Nb2MoS6 [R-3, no. 148] by r²SCAN+rVV10 → density of states within about 0.2 eV of the Fermi energy 0.527 states/eV per atom
Cu3Li2KP2 [R-3m, no. 166] by DFT (PBEsol) (remark: doubtful: the gap is so narrow that the bands may be crossed or inverted) → calculated band gap 0.10 eV